Calculated properties

rubidium samarium fluoride (RbSm3F10) (Fm-3m, cubic)
functional: DFT (r2SCAN)
static k value: 8.5

PdInF6 (P-1)
functional: r2SCAN and HSE06
static k value: 5.9

Bi2O3 (Pbcn)
functional: DFT (r2SCAN)
static k value: 37.8
measured: Bi2O3 (P21/c): static permittivity 18.2 (298 K, at 2 MHz)

lutetium copper tungsten oxide (LuCuW2O8) (P2/c, monoclinic)
functional: DFT (r2SCAN)
static k value: 17.9

strontium indium sulfide (SrIn2S4) (Fddd, orthorhombic)
functional: r2SCAN and r2SCAN+rVV10
static k value: 9.7

strontium magnesium zirconium sulfide (Sr2MgZrS5) (Cmc21, orthorhombic)
functional: DFT (r2SCAN)
static k value: 27.6

Ba4Au2AsP (P2/m, monoclinic)
functional: r2SCAN and r2SCAN+rVV10
static k value: 16.9

scandium aluminum telluride (ScAlTe3) (Ama2, orthorhombic)
functional: r2SCAN and r2SCAN+rVV10
static k value: 11.9

magnesium molybdenum nitride (Mg3MoN4) (C2/m, monoclinic)
functional: DFT (r2SCAN)
static k value: 12.1

scandium vanadium oxide (ScVO3) (R-3, rhombohedral)
functional: r2SCAN+U and HSE06
static k value: 17.7

DyAlO3 (Pnma)
functional: DFT (r2SCAN)
static k value: 16.3
measured: static permittivity 17.6 (ceramic, at 10 GHz)

KZn2(HPO4)(PO4) (P-1, triclinic)
functional: DFT (r2SCAN)
static k value: 5.5

Ba2CuO2F2 (I4/mmm)
functional: r2SCAN and HSE06
static k value: 12.2

Sr4BiPO (I4mm, tetragonal)
functional: r2SCAN and r2SCAN+rVV10
static k value: 20.7

Ba4OI6 (P63mc)
functional: r2SCAN and r2SCAN+rVV10
static k value: 8.4

SrVO3Cl (Pnma, orthorhombic)
functional: DFT (r2SCAN)
static k value: 13.7

lanthanum silver oxide (LaAgO2) (R-3m, rhombohedral)
functional: DFT (r2SCAN)
static k value: 11.5

barium cobalt niobium oxide (Ba4Co3NbO12) (P1, triclinic)
functional: r2SCAN+U and PBEsol+U
static k value: 23.5

Cu2MgSiSeS3 (Cm, monoclinic)
functional: DFT (r2SCAN)
static k value: 8.5

calcium vanadium oxide (CaV2O5) (Cmcm, orthorhombic)
functional: r2SCAN+U and HSE06
static k value: 7.0

CoGaCrO4 (P4122)
functional: r2SCAN+U and HSE06
static k value: 10.1

indium sulfide (InS) (R3m, rhombohedral)
functional: DFT (r2SCAN)
static k value: 35.6

rubidium platinum selenide (RbPt2Se3) (R-3m, rhombohedral)
functional: r2SCAN and r2SCAN+rVV10
static k value: 10.5

copper oxide (Cu2O3) (Fdd2, orthorhombic)
functional: DFT (r2SCAN)
static k value: 16.2